1. AgTa2F12 (P-1): r2SCAN+rVV10 square root of the a-axis mean-square displacement of F at 298 K 0.165 Å, RMS atomic displacement (F, b axis, 298 K) 0.159 Å, F c-axis RMS displacement at 298 K 0.163 Å
2. InGeAsS (P3m1): r2SCAN+rVV10 In c-axis RMS displacement at 298 K 0.139 Å, In RMS displacement ⊥ c at 298 K 0.110 Å, Ge c-axis RMS displacement at 298 K 0.134 Å, Ge RMS displacement ⊥ c at 298 K 0.099 Å, As c-axis RMS displacement at 298 K 0.122 Å, As RMS displacement ⊥ c at 298 K 0.104 Å
3. Zn2NiV3O8 (C2): r2SCAN+U square root of the a-axis mean-square displacement of Zn at 298 K 0.074 Å, RMS atomic displacement (Zn, b axis, 298 K) 0.074 Å, Zn c-axis RMS displacement at 298 K 0.073 Å, square root of the a-axis mean-square displacement of Ni at 298 K 0.070 Å, RMS atomic displacement (Ni, b axis, 298 K) 0.070 Å, Ni c-axis RMS displacement at 298 K 0.065 Å
4. ZnMn2SnO6 (R3): r2SCAN+U O c-axis RMS displacement at 298 K 0.081 Å, O RMS displacement ⊥ c at 298 K 0.074 Å
5. BaAg2SiS4 (I222): r²SCAN square root of the a-axis mean-square displacement of Si at 298 K 0.091 Å, RMS atomic displacement (Si, b axis, 298 K) 0.095 Å, Si c-axis RMS displacement at 298 K 0.100 Å, square root of the a-axis mean-square displacement of S at 298 K 0.103 Å, RMS atomic displacement (S, b axis, 298 K) 0.108 Å, S c-axis RMS displacement at 298 K 0.119 Å
6. Li2VO2(PO4) (Pna21): r²SCAN square root of the a-axis mean-square displacement of P at 298 K 0.078 Å, RMS atomic displacement (P, b axis, 298 K) 0.064 Å, P c-axis RMS displacement at 298 K 0.070 Å, square root of the a-axis mean-square displacement of O at 298 K 0.096 Å, RMS atomic displacement (O, b axis, 298 K) 0.086 Å, O c-axis RMS displacement at 298 K 0.090 Å
7. ZnGa2TeSe3 (P1): r2SCAN+rVV10 square root of the a-axis mean-square displacement of Zn at 298 K 0.114 Å, RMS atomic displacement (Zn, b axis, 298 K) 0.112 Å, Zn c-axis RMS displacement at 298 K 0.114 Å, square root of the a-axis mean-square displacement of Ga at 298 K 0.105 Å, RMS atomic displacement (Ga, b axis, 298 K) 0.106 Å, Ga c-axis RMS displacement at 298 K 0.100 Å
8. V2OF5 (P1): r2SCAN+U square root of the a-axis mean-square displacement of F at 298 K 0.104 Å, RMS atomic displacement (F, b axis, 298 K) 0.105 Å, F c-axis RMS displacement at 298 K 0.108 Å
9. Zn4MnSe5 (Cm): r²SCAN square root of the a-axis mean-square displacement of Se at 298 K 0.101 Å, RMS atomic displacement (Se, b axis, 298 K) 0.103 Å, Se c-axis RMS displacement at 298 K 0.102 Å
10. LiTaTeO6 (R3): r²SCAN Li c-axis RMS displacement at 298 K 0.147 Å, Li RMS displacement ⊥ c at 298 K 0.102 Å, Ta c-axis RMS displacement at 298 K 0.052 Å, Ta RMS displacement ⊥ c at 298 K 0.052 Å, Te c-axis RMS displacement at 298 K 0.047 Å, Te RMS displacement ⊥ c at 298 K 0.050 Å
11. PbB5O7F3 (Cmc21): r²SCAN square root of the a-axis mean-square displacement of O at 298 K 0.073 Å, RMS atomic displacement (O, b axis, 298 K) 0.148 Å, O c-axis RMS displacement at 298 K 0.093 Å, square root of the a-axis mean-square displacement of F at 298 K 0.139 Å, RMS atomic displacement (F, b axis, 298 K) 0.110 Å, F c-axis RMS displacement at 298 K 0.165 Å
12. SeO2 (P212121): r2SCAN+rVV10 square root of the a-axis mean-square displacement of Se at 298 K 0.109 Å, RMS atomic displacement (Se, b axis, 298 K) 0.104 Å, Se c-axis RMS displacement at 298 K 0.095 Å, square root of the a-axis mean-square displacement of O at 298 K 0.133 Å, RMS atomic displacement (O, b axis, 298 K) 0.131 Å, O c-axis RMS displacement at 298 K 0.127 Å
13. LiHgPS4 (I-4): r²SCAN S c-axis RMS displacement at 298 K 0.158 Å, S RMS displacement ⊥ c at 298 K 0.136 Å
14. Zn5TeSe4 (R3m): r²SCAN Zn c-axis RMS displacement at 298 K 0.116 Å, Zn RMS displacement ⊥ c at 298 K 0.116 Å, Te c-axis RMS displacement at 298 K 0.103 Å, Te RMS displacement ⊥ c at 298 K 0.108 Å, Se c-axis RMS displacement at 298 K 0.099 Å, Se RMS displacement ⊥ c at 298 K 0.099 Å
15. ZnAl2Te2Se2 (C2): r2SCAN+rVV10 square root of the a-axis mean-square displacement of Te at 298 K 0.102 Å, RMS atomic displacement (Te, b axis, 298 K) 0.107 Å, Te c-axis RMS displacement at 298 K 0.100 Å, square root of the a-axis mean-square displacement of Se at 298 K 0.098 Å, RMS atomic displacement (Se, b axis, 298 K) 0.104 Å, Se c-axis RMS displacement at 298 K 0.107 Å
16. SrRh2(P2O7)2 (P-1): r²SCAN square root of the a-axis mean-square displacement of P at 298 K 0.064 Å, RMS atomic displacement (P, b axis, 298 K) 0.064 Å, P c-axis RMS displacement at 298 K 0.069 Å, square root of the a-axis mean-square displacement of O at 298 K 0.093 Å, RMS atomic displacement (O, b axis, 298 K) 0.093 Å, O c-axis RMS displacement at 298 K 0.088 Å